face-centered cubic Ac
functional: LAK
electronic DOS in a window of about ±0.4 eV centered on the Fermi energy: 1.550 states/eV per atom

MnFe2Al (space group I4/mmm)
functional: HSE06
computed widest band gap in the vicinity of the Fermi level: 0.267 eV
computed HOMO-LUMO energy gap ΔE_HL: 0.267 eV
largest atomic spin magnetic moment: 3.193 Bohr magnetons

MnNi2Ga3 (space group P4/mmm), (101) surface, 10.5 Å film
functional: PBEsol
computed energy band gap: 0.00 eV

orthorhombic Au5Cu6Zn intermetallic (space group Immm)
functional: PET-OMAD-S (machine-learned potential)
remark: without LO-TO splitting
top zone-centre optical mode: 202 cm⁻¹

orthorhombic Au2RbPSe4 (010) surface (space group I222), 12.0 Å thick layer
functional: GAM
electron affinity (EA): 3.39 eV

orthorhombic scandium silicide (Sc3Si) (space group Pnma), (110) surface, 8.2 Å thick layer
functional: PBEsol
computed energy band gap: 0.00 eV

hexagonal RuCu intermetallic (space group P-6m2), (11-20) surface, 6.5 Å thick layer
functional: SOGGA
remark: doubtful: it includes the strain energy of another functional's geometry
surface energy σ: 2.49 J m-2

tetragonal HfSrO3
functional: PBEsol
mean atomic volume: 13.4 A^3/atom

triclinic HfAgLiBa2S5 (space group P-1)
functional: HSE06
remark: doubtful: it includes the strain energy of another functional's geometry
formation energy referenced to the C2/m phases of Ba2Li2HfS5 and Ba2Ag2HfS5: -3.230 meV/atom

Ga6Sn (space group P4/nbm), (101) surface, 4.7 Å film
functional: r²SCAN
surface energy σ: 0.45 J m-2

tetragonal GaInCdGeN4 (space group I-4)
functional: PBEsol
mean atomic volume: 13.1 A^3/atom

tetragonal calcium nickel aluminum silicide (Ca2Ni4AlSi3) (space group P-4m2), neutral H in an interstitial position (H_i), 30-atom simulation cell
functional: HSE06
electronic DOS in a window of about ±0.4 eV centered on the Fermi energy: 0.424 states/eV per atom